{"formula": "amorphous InGaZnO4 quenched at 270 K/ps", "case": "O atom (bonded to 2 In, 1 Ga and 2 Zn; to 2 In, 1 Ga and 1 Zn without the defect; 3.22 Å from the defect) at interstitial H (charge -1; as H on metal; nearest metals Zn at 1.6 Å, Zn at 1.8 Å, In at 2.7 Å, Zn at 3.2 Å and Zn at 3.6 Å)", "xc": "DFT-r2SCAN", "remark": "not checked against measurements; a learned potential made the glass; the structure isn't a minimum in HSE06; usually not the lowest form at this charge; without the cell's charged background, about 0.2 eV higher per unit of positive charge; with the core hole its sign may differ", "initial-state ΔBE(O 1s) vs. the O mean in the defect-free film [eV]": 0.45, "initial-state O 1s core-level binding energy shift relative to the same atom in the defect-free structure [eV]": -0.03}